DFT-PBEsol gives C5Si4Sn (Imm2) (+1% biaxial strain in (001), no Poisson relaxation) a softest optical mode frequency at q = 0 (negative if unstable) of 152.5 1/cm.
DFT-r2SCAN predicts that GaO3Sc (Cm) (using the InGaO3 cell parameters) has a softest optical mode frequency at q = 0 (negative if unstable) of 60.96 1/cm.